## TlPuO3(SeO3) (P1)
r2SCAN+U results
principal component of the electric field gradient at the thallium site: 6.74 ×10²¹ V/m²
(V_xx − V_yy)/V_zz at the Tl site: 0.95
principal component of the electric field gradient at the selenium site: -33.0 ×10²¹ V/m²
(V_xx − V_yy)/V_zz at the Se site: 0.17

## tetragonal La2Au4Zn3Sn (P-4m2)
DFT (r2SCAN) results
principal component of the electric field gradient at the lanthanum site: 5.40 ×10²¹ V/m²
(V_xx − V_yy)/V_zz at the La site: 0.33
magnitude of C_Q(La): 26.9 MHz
highest ν_NQR(La): 5.70 MHz
principal component of the electric field gradient at the tin site: -7.44 ×10²¹ V/m²
(V_xx − V_yy)/V_zz at the Sn site: 0.00

## tetragonal HfZr2TaN (P4/mmm)
DFT (r2SCAN) results
principal component of the electric field gradient at the hafnium site: -29.8 ×10²¹ V/m²
(V_xx − V_yy)/V_zz at the Hf site: 0.00
magnitude of C_Q(Hf): 2425 MHz
highest ν_NQR(Hf): 520 MHz
principal component of the electric field gradient at the zirconium site: -10.5 ×10²¹ V/m²
(V_xx − V_yy)/V_zz at the Zr site: 0.02

## monoclinic C12H12CdI2N2 (C2/c)
r2SCAN+rVV10 results
principal component of the electric field gradient at the iodine site: 20.7 ×10²¹ V/m²
(V_xx − V_yy)/V_zz at the I site: 0.59
magnitude of C_Q(I): 345 MHz
highest ν_NQR(I): 97.6 MHz

## C18H12Br2 (P21/c)
r2SCAN+rVV10 results
principal component of the electric field gradient at the bromine site: 72.4 ×10²¹ V/m²
(V_xx − V_yy)/V_zz at the Br site: 0.10
magnitude of C_Q(Br): 541 MHz
highest ν_NQR(Br): 271 MHz

## Cs2Co3F8 (C2/m)
r2SCAN+U results
principal component of the electric field gradient at the cesium site: -16.1 ×10²¹ V/m²
(V_xx − V_yy)/V_zz at the Cs site: 0.39
magnitude of C_Q(Cs): 1.33 MHz
highest ν_NQR(Cs): 0.281 MHz

## Mo4Rh2Ir3 (C2/m)
DFT (r2SCAN) results
principal component of the electric field gradient at the rhodium site: 2.23 ×10²¹ V/m²
(V_xx − V_yy)/V_zz at the Rh site: 0.36

## LaPN2 (C2/c)
DFT (r2SCAN) results
principal component of the electric field gradient at the lanthanum site: -5.48 ×10²¹ V/m²
(V_xx − V_yy)/V_zz at the La site: 0.61
magnitude of C_Q(La): 27.3 MHz
highest ν_NQR(La): 5.62 MHz
principal component of the electric field gradient at the phosphorus site: 13.6 ×10²¹ V/m²
(V_xx − V_yy)/V_zz at the P site: 0.62

## CdSO4 (Cmcm)
DFT (r2SCAN) results
principal component of the electric field gradient at the cadmium site: -4.49 ×10²¹ V/m²
(V_xx − V_yy)/V_zz at the Cd site: 0.82
principal component of the electric field gradient at the sulfur site: -1.06 ×10²¹ V/m²
(V_xx − V_yy)/V_zz at the S site: 0.92
magnitude of C_Q(S): 1.78 MHz
highest ν_NQR(S): 1.01 MHz

## hexagonal Nb4SnC2N (P-6m2)
DFT (r2SCAN) results
principal component of the electric field gradient at the tin site: -27.1 ×10²¹ V/m²
(V_xx − V_yy)/V_zz at the Sn site: 0.00
principal component of the electric field gradient at the carbon site: 0.39 ×10²¹ V/m²
(V_xx − V_yy)/V_zz at the C site: 0.00
principal component of the electric field gradient at the nitrogen site: -0.50 ×10²¹ V/m²
(V_xx − V_yy)/V_zz at the N site: 0.00

## monoclinic Cr2TiSe4 (Cm)
DFT (r2SCAN) results
principal component of the electric field gradient at the titanium site: -2.78 ×10²¹ V/m²
(V_xx − V_yy)/V_zz at the Ti site: 0.25
magnitude of C_Q(Ti): 16.6 MHz
highest ν_NQR(Ti): 3.53 MHz

## trigonal La2ScS3 (P-3m1)
DFT (r2SCAN) results
principal component of the electric field gradient at the lanthanum site: -3.66 ×10²¹ V/m²
(V_xx − V_yy)/V_zz at the La site: 0.00
magnitude of C_Q(La): 18.2 MHz
highest ν_NQR(La): 3.90 MHz
principal component of the electric field gradient at the scandium site: 0.19 ×10²¹ V/m²
(V_xx − V_yy)/V_zz at the Sc site: 0.00

## tetragonal RbCuO (I4/mmm)
DFT (r2SCAN) results
principal component of the electric field gradient at the rubidium site: 6.44 ×10²¹ V/m²
(V_xx − V_yy)/V_zz at the Rb site: 0.80
magnitude of C_Q(Rb): 20.8 MHz
highest ν_NQR(Rb): 11.4 MHz
principal component of the electric field gradient at the copper site: -9.22 ×10²¹ V/m²
(V_xx − V_yy)/V_zz at the Cu site: 0.08

## Sc5In2Te2 (Cmce)
DFT (r2SCAN) results
principal component of the electric field gradient at the indium site: 7.88 ×10²¹ V/m²
(V_xx − V_yy)/V_zz at the In site: 0.00
magnitude of C_Q(In): 147 MHz
highest ν_NQR(In): 24.5 MHz
principal component of the electric field gradient at the tellurium site: 2.94 ×10²¹ V/m²
(V_xx − V_yy)/V_zz at the Te site: 0.62

## rhombohedral KAgAl2Cl8 (R-3)
r2SCAN+rVV10 results
principal component of the electric field gradient at the aluminum site: -0.035 ×10²¹ V/m²
(V_xx − V_yy)/V_zz at the Al site: 0.00
magnitude of C_Q(Al): 0.124 MHz
highest ν_NQR(Al): 0.037 MHz

## monoclinic Sr2CdCl6 (P2_1/c)
r2SCAN+rVV10 results
principal component of the electric field gradient at the strontium site: -3.35 ×10²¹ V/m²
(V_xx − V_yy)/V_zz at the Sr site: 0.16
magnitude of C_Q(Sr): 24.7 MHz
highest ν_NQR(Sr): 4.11 MHz
principal component of the electric field gradient at the cadmium site: -3.96 ×10²¹ V/m²
(V_xx − V_yy)/V_zz at the Cd site: 0.97